Formula	Symmetry	Case	Theory	Remark	Result
rock-salt CaO with 1 Be for Ca in 16 formula units	-	stress-free, space group R3m, pseudocubic axes a ≤ b ≤ c, single domain at 0 K and fixed strain	LDA	not checked against measurements	large-signal permittivity along c over ±1 MV/cm 13.8; P(1 MV/cm) − P(0) along c in the stiffer sense 1.13 μC cm⁻²; stored energy per unit volume at 1 MV/cm applied along c in the stiffer sense 0.56 J/cm³; P(1 MV/cm) − P(0) along c in the softer sense 1.13 μC cm⁻²; ESD at 1 MV/cm (along c, softer polarity) 0.57 J/cm³
H/Ge(110) at a coverage of one H on every top-layer Ge atom	-	etch step F2(g) → F (on a further Ge) + F (on a further H), with the surface's Ge-Ge and Ge-H parted, which frees HF, with the surface's Ge-Ge formed (the first reaction of F2 near the Ge-Ge back bond of (*Ge)(*GeH)GeF2; once the site has reacted with 1 HF), computational cell spanning 1.36 nm² in the surface plane	r2SCAN+rVV10	this method missed its lab check on barriers; another bond may react more easily; the saddle may be that of another motion	Ea (from the adsorbed state) 0.02 eV; energy of the transition state with respect to the infinitely separated reactants -0.12 eV; reverse activation energy 5.40 eV; effective activation energy Ea,eff (greatest rise from any state to any later state) 0.02 eV
gas-phase reaction MoCp2 + Si(OH)(NH2)3 → MoH(OSi(NH2)3)Cp2	-	second reactant: a molecular model of a silanol on nitride; surface modeled: silicon nitride	transition-state theory with Eckart tunneling on r2SCAN-D4//ωB97X-D3(BJ)	not checked against measurements; needs a change of spin, so may be far slower; another path, which needs no crossing of spins, may set the rate	base-10 logarithm of the bimolecular rate constant in cm³ molecule⁻¹ s⁻¹ for the singlet path at 100 °C in the high-pressure limit -19.0; base-10 logarithm of the bimolecular rate constant in cm³ molecule⁻¹ s⁻¹ for the singlet path at 200 °C in the high-pressure limit -18.5; base-10 logarithm of the bimolecular rate constant in cm³ molecule⁻¹ s⁻¹ for the singlet path at 300 °C in the high-pressure limit -18.1; base-10 logarithm of the bimolecular rate constant in cm³ molecule⁻¹ s⁻¹ for the singlet path at 400 °C in the high-pressure limit -17.8
hydroxylated anatase TiO2(001) surface (4.7 terminal OH/nm²)	-	surface Ti atom (bonded to 5 O, and to F of the adsorbate; 1.6 Å below the adsorbate-free surface's top heavy atom; one of 3 alike) beside intact adsorbed HfF4, adsorbed at a surface density of 0.78 × 10¹⁴ per cm²	HSE06 ΔSCF on r2SCAN+rVV10 geometries	its lab check passed, but had no case like this; the real surface's full reconstruction is left out; less sure for a transition metal in a compound	Ti 2p3/2 CLS relative to the substrate component 0.02 eV
product complex of the gas-phase protolysis Sc(Me-amd)Cp2 + CH3OH → Sc(CH3O)Cp2 + HMe-amd	-	singlet; HMe-amd: N,N'-dimethylacetamidine, Me-amd: N,N'-dimethylacetamidinate	ωB97X-D3(BJ)	-	d(H–N) for the bond formed by the reaction 1.03 angstrom; H-N Mayer bond order (bond formed by the reaction) 0.88
aqueous-phase Si–N bond cleavage by H2O, aided by NH3, in the SiO_xN_y model cluster Si(OSiH3)2(NH2)-NHSiH3	-	3 additional explicit H₂O, etchant at 1 mol L⁻¹, associative reaction path	ωB97M-V/C-PCM//B3LYP-D4	this method missed its lab check; probably overstates the barrier, as another protonated group would leave first; ωB97M-V's Si-N barriers are far below those from measured etch rates	activation free energy at 25 °C (largest rise from the reactants or any earlier minimum) 63.0 kJ/mol; base-10 logarithm of the per-bond Eyring rate in s⁻¹ at 25 °C and an etchant concentration of 1 mol L⁻¹ 1.8
bixbyite Sc2O3	-	Mg on the Sc site, Sc site, CN = 6 (O), d_avg = 2.12 Å, M = 2 μB (q = +1), 1 μB (q = 0)	HISS	the same atoms are lower as another defect; such values missed their lab check	vertical emission energy for radiative capture of an electron by the defect in charge state +1 4.06 eV; vertical optical ionization energy, hole to the valence band, initial charge state +1 2.59 eV
interstitial Mn in amorphous Si3N4	-	averaged over the lowest-energy site in each cell	PBEsol on r2SCAN geometries	not checked against measurements; a learned potential made the glass; the guest binds to a flaw of the glass in some cells; this method may prefer other sites	(+2/0) charge transition level above the VBM 1.19 eV
H/GaN(0001)	-	reaction N2H4(g) + H* → N2H3* + H2(g) (exchange with a surface group; the molecule's H atom bonds to the surface group's H atom, and the rest of the molecule stays on the surface) at a surface Ga atom, 3/4 ML H, 1.05 nm² supercell	r2SCAN+rVV10	-	zero-point contribution to the activation energy from an intermediate -0.18 eV; zero-point vibrational contribution to the energy of the activated complex, relative to the separated reactants -0.06 eV; ZPE contribution to the adsorption energy of the precursor state before reaction 0.10 eV; zero-point energy correction to the reaction energy from the separated reactants to the separated products -0.16 eV
WSi2	-	[3-31]-oriented step edge on the (110) face, C11b structure, no reconstruction, single-height steps on vicinal (5 4 -3) with 10.2 Å wide terraces	r2SCAN+rVV10 on rescaled PBEsol geometries	rough, as it depends on the slab's thickness; such dipoles came out smaller than the few measured ones	step-induced dipole moment μ per edge repeat (μ > 0 lowers the work function) -0.069 D
a-InGaZnO (In:Ga:Zn = 1:2:1)	-	Zn atom (bonded to 4 O; 2.58 Å from the defect) at an O vacancy with two H 2.2 and 4.7 Å away (charge +2; as one H on metal and a hydroxyl; the missing O was bonded to 2 In, 1 Ga and 1 Zn; the metals nearest to the vacant site are Zn at 2.0 Å, Ga at 2.1 Å, In at 2.5 Å, In at 2.9 Å and Ga at 3.2 Å)	r2SCAN	such values missed their lab check; a learned potential made the glass	C_Q (e²qQ/h) of ⁶⁷Zn -22.0 MHz; electric-field-gradient (EFG) asymmetry η 0.53
clean Al(100) surface after uptake of 6.3 N atoms/nm²	-	reaction 1/2 N2(g) → N(surface), simulation cell with a 1.27 nm² cross-section parallel to the surface	rev-vdW-DF2//r2SCAN+rVV10	r2SCAN+rVV10 missed its lab check; a rebuilt layer, which a real surface needn't reach	mean ΔE_rxn from zero up to this coverage -1.89 eV; mean differential reaction energy over the coverage step from 3.1 per nm² to this coverage -2.13 eV
MgO	-	Sc on the Mg site adjacent to a Mg vacancy defect, charge -1, atom: O with 4 Mg at 2.00 to 2.11 Å and 1 Sc at 2.03 Å, 2.0 Å from the defect	HSE06 ΔSCF on r2SCAN geometries	such values missed their lab check	O 1s core-level shift relative to the perfect crystal -0.63 eV
a-InGaZnO4 terminated by OH at an areal density of 6.9 nm⁻²	-	band of the O-H stretch of OH bonded to Ga and In (one mode per cell) at the reacting site before the step O-H* + Si2Cl6 → O-Si(SiCl3)Cl2* + HCl (SiCl3 = trichlorosilyl), cell covering 1.2 square nanometres	PBEsol	not checked against measurements; one small patch, and a learned potential made the glass; rough, from few k-points	IR intensity per cell summed over both in-plane directions 37 km/mol
splitting of the silicon–hydrogen bond of Si(SiH3)3–H (a cluster mimicking silicon) by HF dissolved in water	-	6 additional explicit H₂O, etchant at 1 mol L⁻¹, associative reaction path	ωB97M-V/SMD//B3LYP-D4	this method missed its lab check	electronic part (gas phase) of the Gibbs activation barrier at 25 °C 60.0 kJ/mol; continuum solvation contribution to ΔG‡ at 25 °C -18.9 kJ/mol; zero-point energy contribution to the Gibbs free energy of activation at 25 °C -0.2 kJ/mol; thermal enthalpy contribution to the Gibbs free energy of activation at 25 °C 0.8 kJ/mol; -TΔS term in the Gibbs free energy barrier at 25 °C 53.2 kJ/mol
hydroxylated monoclinic HfO2(001) surface (7.6 bridging OH/nm²)	-	C atom (in C12H29N3Ta; bonded to N and 3 C) of the adsorbed product of the step O-H* + Ta(NtBu)(NEt2)3 → O-Ta(NtBu)(NEt2)2* + HNEt2, adsorbed at a surface density of 0.95 × 10¹⁴ per cm²	r2SCAN ΔSCF on r2SCAN+rVV10 geometries	its lab check passed, but had no case like this; the product may have lower forms	EB(C 1s) (adsorbate-free surface E_vac = 0, calibrated to one experimental line) 290.62 eV
bare SnO2(110) in the rutile structure	-	band of the symmetric Hf-O stretch of O bonded to Hf and two Sn (mixed with the skeletal bend at Sn bonded to six O; one mode per cell) at the reacting site after the step HfCl4 → HfCl3* + Cl*, cell covering 1.3 square nanometres	rev-vdW-DF2	the product may have lower forms	average length of the bonds undergoing the stretching vibration 2.042 angstrom
one Co atom coadsorbed with 0.25 monolayer of N on Pt(111)	-	-	r2SCAN+rVV10	the added element's arrangement is assumed	minimum adatom–N distance in the ground-state adsorption geometry 1.85 angstrom; height h at the preferred adsorption site, above the top atom of the clean surface 0.81 angstrom; q_Bader at the most stable adsorption site 0.81 e; adatom spin moment magnitude (Hirshfeld) at the preferred adsorption site 2.26 μ_B
Al(N(CH3)2)2(acac) adsorbed on Al-terminated Ni2Al3(10-11)	-	acac: acetylacetonate	detailed balance with unit sticking on rev-vdW-DF2	this method missed its lab check on binding energies	log10 k_des (s⁻¹) at 200 °C -15.5; log10 k_des (s⁻¹) at 300 °C -9.0; log10 k_des (s⁻¹) at 400 °C -4.5
diffusion of C along the Cu(111)–β-Si3N4(0001) coincidence boundary	-	periodic interface cell with 9:1 surface cells, 0° between the lattices, Si3N4 strain -0.3% × -0.3%	r2SCAN	this method missed its lab check; an idealized interface	E_segr vs the solute in its ground-state site in bulk Cu (<0 = bound) -1.14 eV
one Al adatom at the triangular-microfaceted B step of the Au(111) surface	-	-	transition-state theory on PBEsol with r2SCAN+rVV10's prefactor	the same calculation in r2SCAN+rVV10 missed its lab check on barriers; the adatom is metastable, as it's lower once it enters or rearranges the surface	step-down hop rate per path at 25 °C 2.9e+07 s⁻¹; step-down hop rate per path at 100 °C 3.1e+08 s⁻¹; step-down hop rate per path at 250 °C 4.7e+09 s⁻¹; step-down hop rate per path at 400 °C 2.1e+10 s⁻¹
intermediate species in Al–O bond rupture via HF attack on AlCl2(H2O)-OAl(OH)2(H2O) (a molecular model of Al2O3) in aqueous medium	-	3 further explicit waters, etchant at 1 mol/L, a path on which the metal first binds the new group; at this point: with the bond whole and a new group other than water on the metal	B3LYP-D4/C-PCM	-	length of the Al–O bond to the leaving group 1.921 angstrom; new-bond length d(Al–F) 1.757 angstrom; angle of the new bond relative to the bond to the leaving group 89 deg
unsupported 6-cation-layer (100) slab cleaved from ferroelectric o-HfO2 (Pca21)	-	c-polar, 1×2 surface cell (51 Å²), clean faces, 2 Nd_Hf + 1 V_O, in the middle of the film	LDA on r2SCAN+rVV10 geometries	not checked against measurements; the doped film is only metastable; includes a rearrangement of a face	E_sol(Nd), hexagonal Nd2O3 consumed, monoclinic HfO2 released 0.822 eV per Nd; vacuum-level step change abs(ΔE_vac(doped) − ΔE_vac(undoped)) 0.70 eV
threefold-coordinated Ge atom with one dangling bond and three Ge neighbours, near the interface between GeO2 and Ge(001)	-	1.5 Å into the Ge from interface 2, total charge -1, reaction: Ge-H → bare Ge + H in a nearby bond	r2SCAN	one path at one site in one model; the bonds that change differ from those named; not checked against measurements	energy of the transition state relative to the neutral passivated site alone and an electron at the conduction edge of Ge 1.72 eV
amorphous SiO2 with 4.1 OH per nm²	-	etch step (*O)2SiF2 + HCl(g) + NH3(g) → (*O)SiClF2 + *OH + NH3(g) (HCl breaking the Si-O back bond, with NH3 as the proton's relay; once the site has reacted with 1 HF), at the Si that starts bonded to F at 1.57, F at 1.58, O at 1.60 and O at 1.61 Å, whose 1.61 Å bond breaks, 1.45 nm² cell	HSE06-D3(BJ)//r2SCAN+rVV10 with a CCSD(T) cluster correction	r2SCAN+rVV10 missed its lab check on barriers; a higher saddle may lie on the way; one patch of a glass that a learned potential made; one site of one small amorphous model; the product is barely a minimum; the saddle covers only a later part of the step; the saddle covers only part of the step; the surface is metastable, as it has a lower form	transition-state energy relative to the adsorbed products 0.05 eV
Zr	P6_3/mmc, hexagonal	Nb solute	RPBE on r2SCAN geometries	the same calculation in r2SCAN missed its lab check on differences between solutes	Q_vac (equilibrium, from the most stable site) 2.65 eV
gaseous GeH2(iBu)	-	name: dihydrido(isobutyl)germanium	binary-encounter-Bethe (BEB) theory on G0W0 levels//ωB97X-D3(BJ)	not checked against measurements	total EI cross section (10 eV) 0.338 Å²; total EI cross section (12 eV) 0.852 Å²; total EI cross section (15 eV) 2.79 Å²; total EI cross section (20 eV) 6.70 Å²; total EI cross section (30 eV) 12.1 Å²; total EI cross section (50 eV) 16.0 Å²
ZrSiO4	I41/amd	Ni on Si's site, with the pure elements as reservoirs	HSE06	a hybrid suits this metal reservoir poorly; not checked against measurements	formation energy (EF = Eg/2) 6.74 eV; stable charge state q at midgap EF -1 e; formation energy (charge +1, Fermi level at VBM) 8.32 eV; formation energy (charge 0, Fermi level at VBM) 8.81 eV; formation energy (charge -1, Fermi level at VBM) 9.97 eV; formation energy (charge -2, Fermi level at VBM) 13.29 eV
surface reaction CH3NCH* + O* ⟶ CH3NC* + OH* on the Ni(111) slab	-	-	harmonic transition-state theory on rev-vdW-DF2	this method missed its lab check on barriers	log10 of the site-normalized forward rate constant in s⁻¹ at unit coverages, 200 °C 1.0; log10 of the site-normalized forward rate constant in s⁻¹ at unit coverages, 300 °C 3.4; log10 of the site-normalized forward rate constant in s⁻¹ at unit coverages, 400 °C 5.0; lg(k_rev/s⁻¹) at 300 °C, site-normalised, unit coverages 1.4
HF2⁻-induced splitting of the Ti–N bond in the oxidized titanium nitride surface model TiF3-NH2 under aqueous conditions	-	3 additional explicit water molecules, 1 M etchant, alternative to the lowest pathway found, incoming group binds to the metal first	LC-ωPBE-D3(BJ)/SMD//B3LYP-D4	this method missed its lab check; the metal has fewer neighbors than in many solids, so may react far more easily than its film; the metal may hold too few waters; ωB97M-V's barriers on metals are below measured ones	activation free energy at 25 °C (largest rise from the reactants or any earlier minimum) 59.3 kJ/mol
Ni(cyclo[CCHCHCHCH])(NO) adsorbed on Ni-terminated δ-Ni2Si(100) (axes b < a < c) precovered with 15.3 Si per nm²	-	1.05 nm² of surface per periodic cell	rev-vdW-DF2	the surface itself rearranges; an adsorbed state may be short-lived	nickel–nitrogen bond length in the adsorbate 1.92 angstrom; nitrogen–oxygen bond length in the adsorbate 1.45 angstrom
solid Ta(C15H28N3)2(C3H9NSi)(NMe2) (C15H28N3 has SMILES CN(C)C(=NC1CCCCC1)[N-]C1CCCCC1, C3H9NSi has SMILES C[Si](C)(C)[N-2])	-	molecular solid, P21/c, 4 f.u. per primitive cell	r2SCAN+rVV10//rev-vdW-DF2	the same calculation in rev-vdW-DF2 missed its lab check on differences between like compounds	ΔE_sub (static, no vibrations) 197.2 kJ/mol; subl. enthalpy (298 K, ΔE_static − 2RT approximation) 192.2 kJ/mol